DFT results

Q: What does r²SCAN give for IrV12Si3 (Pmmm)?
A: The 3d-projected local density of states at the Fermi level per eV per vanadium atom is 1.08, the 5d-projected local density of states at the Fermi level per eV per iridium atom is 0.32 and the 3p-projected local density of states at the Fermi level per eV per silicon atom is 0.15.

Q: What does r²SCAN give for Ag4PtMg5 (P4/mmm)?
A: The 5d-projected local density of states at the Fermi level per eV per platinum atom is 0.27 and the 4d-projected local density of states at the Fermi level per eV per silver atom is 0.027.

Task: estimate the r²SCAN result for Al2AgLa6 (Immm).
Answer: 5d-projected local density of states at the Fermi level per eV per lanthanum atom 1.09, 4f-projected local density of states at the Fermi level per eV per lanthanum atom 0.10, 4d-projected local density of states at the Fermi level per eV per silver atom 0.095 and 3p-projected local density of states at the Fermi level per eV per aluminum atom 0.52

Q: What does r²SCAN give for Rh3Ti2Sc (P4/mmm)?
A: The 3d-projected local density of states at the Fermi level per eV per scandium atom is 0.57, the 3d-projected local density of states at the Fermi level per eV per titanium atom is 1.15 and the 4d-projected local density of states at the Fermi level per eV per rhodium atom is 0.53.

Task: estimate the r²SCAN result for Sr2CaYS4 (P2/m).
Answer: 4d-projected local density of states at the Fermi level per eV per strontium atom 0.31, 3d-projected local density of states at the Fermi level per eV per calcium atom 0.20, 4d-projected local density of states at the Fermi level per eV per yttrium atom 0.79 and 3p-projected local density of states at the Fermi level per eV per sulfur atom 0.032

Task: estimate the r²SCAN result for Pt3Ag2O8 (C2/m).
Answer: 4d-projected local density of states at the Fermi level per eV per silver atom 0.28, 5d-projected local density of states at the Fermi level per eV per platinum atom 0.24 and 2p-projected local density of states at the Fermi level per eV per oxygen atom 0.18

Q: What does r²SCAN give for Al2CrV8 (C2/m)?
A: The 3d-projected local density of states at the Fermi level per eV per vanadium atom is 0.70, the 3d-projected local density of states at the Fermi level per eV per chromium atom is 0.44 and the 3p-projected local density of states at the Fermi level per eV per aluminum atom is 0.13.

Task: estimate the r²SCAN result for InZnSr3 (Cmcm).
Answer: 4d-projected local density of states at the Fermi level per eV per strontium atom 0.58, 3d-projected local density of states at the Fermi level per eV per zinc atom 0.007, 5s-projected local density of states at the Fermi level per eV per indium atom 0.020 and 5p-projected local density of states at the Fermi level per eV per indium atom 1.00

Q: What does r²SCAN give for Mn2CrNb3 (P4/mmm)?
A: The 4d-projected local density of states at the Fermi level per eV per niobium atom is 0.21, the 3d-projected local density of states at the Fermi level per eV per chromium atom is 0.55 and the 3d-projected local density of states at the Fermi level per eV per manganese atom is 0.37.

Task: estimate the r²SCAN result for AlZn11Y (C2/m).
Answer: 4d-projected local density of states at the Fermi level per eV per yttrium atom 0.58, 3d-projected local density of states at the Fermi level per eV per zinc atom 0.006 and 3p-projected local density of states at the Fermi level per eV per aluminum atom 0.25

Q: What does r²SCAN give for IrRhSr (Imma)?
A: The 4d-projected local density of states at the Fermi level per eV per strontium atom is 0.12, the 4d-projected local density of states at the Fermi level per eV per rhodium atom is 1.25 and the 5d-projected local density of states at the Fermi level per eV per iridium atom is 1.26.

Task: estimate the r²SCAN result for NiMg3 (P4_2/mnm).
Answer: 3d-projected local density of states at the Fermi level per eV per nickel atom 0.60